Compound & Space group & Functional & Largest principal value of the lattice thermal conductivity tensor at 300 K from r²SCAN with van der Waals interactions [W/m·K] \\
\hline
AuSeO3 & P-1 & r2SCAN+rVV10 & 5.3 \\
LaOI & P4/nmm & r2SCAN+rVV10 & 8.52 \\
HfZrSeS5 & Pm & r2SCAN+D4 & 17.2 \\
Mg2Ga2Se5 & P-3m1 & r2SCAN+rVV10 & 7.5 \\
β-GaS & P63/mmc & r2SCAN+rVV10 & 41.1 \\
dehydroxylated pyrophyllite (Al2Si4O11) & P-1 & r2SCAN+D4 & 12.6 \\